compound  theory  remark  r(Al···N) of the scissile bond in the transition structure [angstrom]  magnitude of the imaginary frequency at the transition state in the rigid-slab approximation [cm⁻¹]  net QTAIM charge on the adsorbate in the transition state [e]  zero-point energy correction to the forward activation energy [eV]
loss of N(CH3)2 from Al(N(CH3)2)2(EtCp)* to give Al(N(CH3)2)(EtCp)* and N(CH3)2* on the Al termination of Ni2Al3(10-11)  rev-vdW-DF2  the barrier may be far too high, as the path may not begin at the reactant's lowest pose  2.97  157  -2.58  -0.06